First-principles data

Task: estimate the PBEsol result for Y2Pt6B (Fm-3m, cubic).
Answer: V/N 16.0 A^3/atom